LDA predicts that Cu2InGaSe2S2 (Fmm2, orthorhombic) (remark: doubtful: it includes the strain energy of another functional's geometry) has a ΔE_mix vs. I-42m Cu2InGaS4 and I-42m Cu2InGaSe4 of 6.613 meV/atom.